r²SCAN on HSE06 geometries gives Si incorporated on the Hf sublattice complexed with Ti incorporated on the Hf sublattice (Si_Hf–Ti_Hf) in ferroelectric orthorhombic hafnium oxide (charge -3, spin 3/2, about C1 symmetry, nucleus: Si with 3 O at 1.67 to 1.70 Å, part of the defect, 3.24 Å from the atom with the most spin) (remark: a state with opposed spins is lower; the ground state is unsure; the electron may be partly the host's own) a N↑ − N↓ in the atom's Voronoi cell of 0.607 electrons.
r²SCAN on HSE06 geometries gives Sc on Si's site next to interstitial C in 4H-SiC [P63mc] (4H polytype, charge -2, spin 1/2, on the quasi-cubic site of Si, about Cs symmetry, nucleus: Si with 5 C at 1.86 to 1.94 Å, 1.86 Å from the atom with the most spin) a N↑ − N↓ in the atom's Voronoi cell of 0.011 electrons.